Calculations on an O atom (bonded to 2 In and 1 Ga at 1.84 to 2.16 Å) in amorphous In-Ga mixed oxide with a molar In-to-Ga ratio of 1:2 (quenched sample no. 7, free of defects) with r2SCAN with semicore states (remark: such values missed their lab check; a learned potential made the glass) yield a quadrupole coupling C_Q of ¹⁷O of 5.75 MHz. With HSEsol, we obtain for a complex of a H interstitial defect and Y on the Hf site (H_i–Y_Hf) in monoclinic HfO2 (lowest-energy configuration for each charge state) (remark: not checked against measurements) a relaxation volume (charge +1, Fermi level at the valence band top) of 5.3 Å³ and a relaxation volume (charge +1, Fermi level at the conduction band bottom) of 7.1 Å³. Calculations on Sr-substituted rocksalt CaO (8 Sr_Ca per 16-f.u. cell) (one SQS supercell relaxed to zero stress, P1 symmetry) with r2SCAN+rVV10 (remark: not checked against measurements) yield a share of O in the valence band edge of 0.94, a share of Sr in the valence band edge of 0.06, a share of Sr in the conduction band edge of 0.56 and a share of Ca in the conduction band edge of 0.42. Calculations on Sn_Ga point defect close to the interface of amorphous HfO2 on amorphous InGa3Zn2O8 (0.4 Å from interface 2 in a-InGa3Zn2O8, coordinated by 4 O) with hybrid DFT (HSE06) (remark: one site in one model) yield a net spin moment (charge state +1) of 0.00 μB, a length of the Sn atom's shortest bond, to O (charge state +1) of 1.961 Å and an intrinsic atomic orbital (IAO) charge of the Sn atom (charge state +1) of 1.74 e. Calculations on O2 adsorbed on Ir(211) precovered with 1.6 hfac per nm² (1.82 nm² cell, hfac: hexafluoroacetylacetonate) with RPBE//rev-vdW-DF2 (remark: the same calculation in rev-vdW-DF2 missed its lab check on clean surfaces) yield an adsorption energy (negative if bound) of -2.23 eV. Calculations on Zr on La's site next to interstitial H in hexagonal La2O3 in P-3m1 (charge +2, on the O site with 4 La at 2.37 to 2.45 Å, atom: Zr with 5 O at 2.03 to 2.14 Å and 1 H at 2.51 Å, part of the defect) with HSE06 ΔSCF on r2SCAN geometries (remark: such values missed their lab check, which had only other elements) yield a core-level Zr 3d binding-energy shift (relative to Zr on La's site at charge +1) of -0.09 eV. Calculations on a Ge dangling bond (backed by two Ge and one O) near the interface of GeO2 on Ge(001) (0.9 Å into the Ge from interface 1, total charge 0, reaction: Ge• + NH3 → Ge-NH2 + H) with HISS (remark: one path at one site in one model; the dangling bond's spin starts on another atom; the bonds that change differ from those named; the released atom ends up bonded, not free; not checked against measurements) yield an energy of the initial state relative to the neutral dangling bond alone and NH3 in the gas of -0.63 eV, an energy of the transition state relative to the neutral dangling bond alone and NH3 in the gas of 1.27 eV and an energy of the final state relative to the neutral dangling bond alone and NH3 in the gas of 0.82 eV. With DD-PBE0 on HSE06 geometries, we obtain for Mo on Ti's site in rutile TiO2 in P42/mnm (charge 0, spin 1, about C2h symmetry, nucleus: Ti with 6 O at 1.93 to 1.98 Å, 3.58 Å from the atom with the most spin, mean of 2 alike) (remark: not checked against measurements) a quadrupole coupling eQVzz/h of ⁴⁷Ti of -12.8 MHz. With r2SCAN ΔSCF on r2SCAN+rVV10 geometries, we obtain for a surface Co atom (bonded to 9 Co, and to C and N of the adsorbate; 0.1 Å below the adsorbate-free surface's top heavy atom) beside intact adsorbed benzotriazole on clean Co(0001) surface (adsorbed at a surface density of 1.19 × 10¹⁴ per cm²) (remark: its lab check passed, but had no case like this; about the mean of a spin-split line) a core-level Co 2p3/2 binding-energy shift (relative to the substrate's own line) of -0.20 eV, an initial-state part of the Co 2p3/2 shift (relative to the substrate's own line) of -0.14 eV and a final-state (screening) part of the Co 2p3/2 shift (relative to the substrate's own line) of -0.06 eV. With DFT (r2SCAN), we obtain for an O atom (bonded to 1 In, 1 Ga and 2 Zn; 3.39 Å from the defect) at an O vacancy holding two H (charge +2; as one H on metal and a hydroxyl; the missing O was bonded to 4 Zn; nearest metals Zn at 1.9 Å, Zn at 1.9 Å, Zn at 2.0 Å, Zn at 2.0 Å and Ga at 3.6 Å) in amorphous In-Ga-Zn oxide (In:Ga:Zn = 5:1:6) (remark: such values missed their lab check; a learned potential made the glass) a quadrupole coupling C_Q of ¹⁷O of -1.38 MHz and a field-gradient asymmetry η of 0.59. Calculations on CH3CH2CH3(ads) on Ni2Al3(10-11) with Al termination with r2SCAN+rVV10//rev-vdW-DF2 (remark: the same calculation in rev-vdW-DF2 missed its lab check) yield an adsorption energy (negative if bound) of -0.30 eV and a formation energy (against CH4(g) and H2(g)) of 1.21 eV. With PBE0-D3(BJ)//ωB97X-D3(BJ), we obtain for the product complex of the gas-phase ligand exchange BBr3 + Al(N(CH3)2)3 → BBr2N(CH3)2 + Al(N(CH3)2)2Br (singlet) (remark: not checked against measurements) an enthalpy at 298 K relative to the separated reactants of -311.7 kJ/mol.